According to DFT (PBEsol), Ba3Ti2O3S4 in P63 has an E_f of -2.40 eV atom⁻¹.

According to DFT (r2SCAN), NiCu15 in P-6m2, No. 187 has a mean atomic volume of 11.4 Å^3/atom.

According to DFT (r2SCAN), YAlGeO5 in Pbam (+1.5% biaxial strain in the (010) plane) has a conduction-band effective mass of 0.47 m_e.

At the DFT (r2SCAN) level, TiB in Pnma (+4.5% uniaxial strain along [100]) shows a maximum first-shell bond length around boron of 1.808 Å and an average strain perpendicular to the loading direction of -0.746 %.

At the DFT (r2SCAN) level, LuYIn6 in P4/mmm, No. 123 shows a unit-cell parameter a of 4.593 Å, a lattice parameter c of 9.184 Å, a density of 8.166 g/cm3 and an average nearest-neighbor distance ⟨dNN⟩ of 3.231 Å.

According to DFT-LDA, Y7In2Se3 in C2/m, No. 12 ((001) plane strained biaxially by +3%) (remark: doubtful: the average over energy may be far from the value at the Fermi level itself, and can even change the other way) has an electronic DOS in a window of about ±0.4 eV centered on the Fermi energy of 0.883 states/eV per atom.

At the HSE06+D3 level, Si2H6Cl5SeTa in Cmc21 shows a calculated minimum direct energy gap of 3.654 eV.

According to r2SCAN+D3(BJ), C2H6Cl5TaTe in Cmc21, No. 36 has a softest optical mode frequency at q = 0 (negative if unstable) of 14.75 cm⁻¹.